1. H$_{12}$NiTa$_{2}$ [#2]: r2SCAN+rVV10 density of states within about 0.4 eV of the Fermi level 0.161 states/eV per atom
2. GePtS$_{2}$Te$_{2}$ [#164]: rev-vdW-DF2 volume 21.9 Å³/atom
3. Co2CuAl [P4/mmm]: PET-OMat-S (machine-learned potential) lowest optical phonon at the zone centre (negative if imaginary) 83.37 cm⁻¹
4. CGaTi$_{2}$ [#160], +2% uniaxial strain along [1-100], other dimensions held: r2SCAN meta-GGA density of states within about 0.2 eV of the Fermi level 0.296 states/eV per atom, mean Fermi velocity 4.749 10⁵ m/s, energy relative to the unstrained cell 5.360 meV/atom, uniaxial stress, positive in tension 6.107 GPa